Simulation summary

Al2In5CdSb8 in C2, #5, close pair; PET-MAD-S 1.6 (machine-learned potential); defect–defect interaction energy (negative if attractive) 0.200 eV
Ga8Al4As2BiSb9 in Pm, #6, close pair; PBEsol; defect–defect interaction energy (negative if attractive) -0.005 eV
Zn5AlSeTe5 in P1, #1, close pair; PBEsol (remark: doubtful); defect–defect interaction energy (negative if attractive) -0.756 eV
Ge2MgSb7Te14 in P3m1, #156, middle pair; PET-MAD-S 1.6 (machine-learned potential) (remark: doubtful: it includes the strain energy of another functional's geometry); defect–defect interaction energy (negative if attractive) 0.021 eV
Al9PdAg5Ca6 in P-1, #2, middle pair; PBEsol (remark: doubtful); defect–defect interaction energy (negative if attractive) -0.047 eV
Rh8ReNb7 in C2/m, #12, far pair; CHGNet 0.3.0 (machine-learned potential); defect–defect interaction energy (negative if attractive) 0.005 eV
Cd7NaO8 in P4/mmm, #123, far pair; SevenNet-0 (machine-learned potential); defect–defect interaction energy (negative if attractive) 0.849 eV
In8MgSe7 in Cm, close pair; r2SCAN+SOC (remark: doubtful: it includes the strain energy of another functional's geometry); defect–defect interaction energy (negative if attractive) -1.332 eV
Hg5NaS6 in P1, #1, far pair; rVV10 (remark: doubtful: the cell, or its vacuum, may be too small for this result); defect–defect interaction energy (negative if attractive) -0.219 eV
Ga2Al5GeSb8 in C2, middle pair; GAM (remark: doubtful: it includes the strain energy of another functional's geometry); defect–defect interaction energy (negative if attractive) -0.005 eV
Nb9Te16Se2 in Cm, #8, far pair; HSE12 (remark: doubtful: it includes the strain energy of another functional's geometry); defect–defect interaction energy (negative if attractive) -0.089 eV
Ti3Hf3TeS5Se6 in P31m, #157, middle pair; SevenNet-0 (machine-learned potential) (remark: doubtful: it includes the strain energy of another functional's geometry); defect–defect interaction energy (negative if attractive) -0.633 eV
Ga25In2Hf9 in I4/mmm, #139, far pair; HSE06 (remark: doubtful: it includes the strain energy of another functional's geometry); defect–defect interaction energy (negative if attractive) 0.013 eV
WSi5C5N in P1, #1, close pair; HISS (remark: doubtful: it includes the strain energy of another functional's geometry); defect–defect interaction energy (negative if attractive) 0.070 eV
Hg5GaMg2Te8 in P1, #1, close pair; LDA (remark: doubtful: it includes the strain energy of another functional's geometry); defect–defect interaction energy (negative if attractive) 0.107 eV
BiHf9Si5 in C2/m, #12, far pair; HSE06 (remark: doubtful: it includes the strain energy of another functional's geometry); defect–defect interaction energy (negative if attractive) -0.062 eV
Sn2Cu4Be2PS7 in Ima2, #46, middle pair; r²SCAN (remark: doubtful); defect–defect interaction energy (negative if attractive) -0.163 eV
BiTa4S7 in Cm, #8, middle pair; rVV10 (remark: doubtful: the reference from which the result counts may be unsound); defect–defect interaction energy (negative if attractive) 0.095 eV
Ir2W2PO9 in P1, close pair; HSE06 (remark: doubtful: it includes the strain energy of another functional's geometry); defect–defect interaction energy (negative if attractive) -2.250 eV
W7Mo2Nb12Hf7C21 in P1, #1, close pair; r²SCAN (remark: doubtful: the cells may differ in a second way, such as a distortion that only some of them made, so their differences needn't come from the stated change); defect–defect interaction energy (negative if attractive) 0.019 eV
Ga8As5SeSb2 in P1, close pair; PET-OMat-S (machine-learned potential); defect–defect interaction energy (negative if attractive) 0.312 eV
Fe8ReCo7 in I4/mmm, #139, close pair; PBEsol (remark: doubtful); defect–defect interaction energy (negative if attractive) -0.277 eV
SbSe11Cl6 in P1, #1, close pair; rVV10 (remark: doubtful: the reference from which the result counts may be unsound); defect–defect interaction energy (negative if attractive) 0.174 eV
Ga5SiP2As3Sb in P1, #1, close pair; PBEsol; defect–defect interaction energy (negative if attractive) -0.064 eV